compound; symmetry; case; functional; remark; result; observed
ZnSnAs2; R3m, No. 160; -; r2SCAN+D3(BJ); -; density of states within about 0.2 eV of the Fermi energy 0.035 states/eV per atom; -
MnCo; Pmma, No. 51; -; MEAM (force field); -; lowest zone-centre optic mode frequency (negative when imaginary) 127.0 cm^-1; -
Ba2AlBiO6; Fm-3m; -; MACE-MPA-0 (machine-learned potential); -; "isotropic shear modulus μ (Hill approximation) 68.08 GPa; E_Hill 172.2 GPa; ν (Hill average) 0.265; isotropic aggregate V_P 5.456 km s⁻¹; shear sound speed (polycrystalline) 3.087 km s⁻¹; elastic Debye temperature θ_D 423.1 K"; -
Cu3Ti-type Cu3Sn; -; -; r2SCAN+SOC; doubtful: it includes the strain energy of another functional's geometry; formation energy 0.03 eV/atom; formation enthalpy -32.8 kJ/mol (orthorhombic Cu3Ti type)
Cu2CdGeSe3Te; Cm; +1% uniaxial strain along [010], other dimensions held; BLYP; -; calculated E_g 0.00 eV; -
Al2Ga2NAs3; Pmm2; -; DFT-r2SCAN; -; calculated E_g 0.38 eV; -
CdBeZn2S4; P3m1, No. 156; -; PET-OMat-S (machine-learned potential); -; formation energy -0.76 eV/atom; -
NaLiCuPS4; I-4; -; DFT (LDA); -; "stiffness matrix element C44 26.23 GPa; largest normal-mode wavenumber at the simulation cell's Brillouin-zone center 523.9 cm^-1; ν (Hill average) 0.350; isotropic aggregate V_P 4.915 km s⁻¹; shear sound speed (polycrystalline) 2.359 km s⁻¹; elastic Debye temperature θ_D 298.9 K"; -
Ta2VB4; Immm, No. 71; -; HISS; -; calculated E_g 0.00 eV; -
In4N2AsSb; Pmm2, No. 25; -; DFT-r2SCAN; -; density of states within about 0.2 eV of the Fermi energy 0.146 states/eV per atom; -
Zr2N; P42/mnm, No. 136; -; DFT-HSE06; doubtful: it includes the strain energy of another functional's geometry; formation energy -1.35 eV/atom; -
NbTa3CN3; P3m1, No. 156; -; DFT-HSE06; -; formation energy -1.05 eV/atom; -
Al2B3As3Sb2; Imm2; at 8 GPa; DFT (LDA); -; calculated E_g 0.00 eV; -
Cs4KF5; I4, No. 79; -; DFT-PBEsol; -; "isotropic shear modulus μ (Hill approximation) 11.21 GPa; E_Hill 29.20 GPa; stiffness matrix element C11 46.04 GPa; stiffness matrix element C12 17.34 GPa; stiffness matrix element C13 13.73 GPa"; -
Mg2Zn4S2Te3Se; C2, No. 5; -; DFT-PBEsol; -; incompressibility 54 GPa; -
Al2NP; P3m1; -; DFT-r2SCAN; -; formation energy -0.87 eV/atom; -
HfIrCu; Cmcm; -0.8% biaxial strain in the (010) plane; AM05; -; volume 15.6 Å³ per atom; -
Cu6SnSb; Fm-3m, No. 225; -; DFT-PBEsol; -; density of states within about 0.2 eV of the Fermi energy 0.267 states/eV per atom; -
MoRu; Pm-3m, No. 221; -; PET-OMat-S (machine-learned potential); -; volume 15.1 Å³ per atom; -
Heusler ScPd2Sn; Fm-3m; +3% uniaxial strain along [001], other dimensions held; DFT-r2SCAN; -; "density of states within about 0.2 eV of the Fermi energy 0.464 states/eV per atom; average v_F 5.206 10⁵ m/s; orientationally averaged unscreened plasma frequency 4.483 eV; Drude ħω_p (ab-plane component) 4.399 eV; ħω_p,c 4.646 eV; direction-averaged ρλ 14.12 10⁻¹⁶ Ω m²"; -
ScAgPtZn; F-43m, No. 216; with the lattice vectors of ScRhPtZn; DFT (LDA); -; "density of states within about 0.2 eV of the Fermi energy 0.453 states/eV per atom; average v_F 6.609 10⁵ m/s"; -
Li3H3P2; Pm, No. 6; -; N12; without LO-TO splitting; highest optical phonon frequency at Γ 2353 cm^-1; -
AuBiS2; R-3m, No. 166; (0001)-plane biaxial strain: +1.5%; QSGW; -; calculated min. direct gap 2.603 eV; -
In2GaAlSbAs3; P1, No. 1; -; DFT (LDA); doubtful: it includes the strain energy of another functional's geometry; energy of mixing ΔE_mix (reference states: In2GaAlAs4 and In2GaAlSb4, both in space group I-4) 13.18 meV/atom; -
Mn2GaSi; P4/mmm, No. 123; -; DFT-HSE06; -; magnetization M 2.08 Bohr magnetons per atom; -
HfPbO4; Pmmm; on the lattice of HfSnO4; DFT-HSE06; -; calculated min. direct gap 2.525 eV; -
MgY2GeN4; I-42m, No. 121; -; PET-OMat-S (machine-learned potential); -; formation energy -0.96 eV/atom; -
A-La2O3; -; -; DFT-PBEsol; -; "lowest zone-centre optic mode frequency (negative when imaginary) 103.9 cm^-1; isotropic average of the lattice thermal conductivity tensor at room temperature 4.031 W/mK; phonon thermal conductivity κ_ph in the plane normal to c at room temperature 4.114 W/mK; lattice thermal conductivity parallel to c (300 K) 3.867 W/mK; isotopically pure lattice thermal conductivity κ_pure at room temperature, averaged over x, y and z 4.032 W/mK"; -
ScTiB4; P6/mmm, No. 191; periodic 1/1 multilayer; DFT-r2SCAN; doubtful: two programs disagree under PBEsol; phonon-induced electrical resistivity in the c direction at room temperature 7.923 uOhm cm; -
double perovskite Cs2NaInCl6; -; with the lattice vectors of Cs2AgInCl6; PET-OMAD-S (machine-learned potential); -; lowest zone-centre optic mode frequency (negative when imaginary) 23.19 cm^-1; -
CO2; P42/mnm, No. 136; at p = 6 GPa; r2SCAN+D3(BJ); doubtful: two programs disagree under rVV10; calculated min. direct gap 7.894 eV; -
Cs2TlTaSe4; I-42m, No. 121; -; MACE-MPA-0+D3(BJ) (machine-learned potential); -; formation energy -0.95 eV/atom; -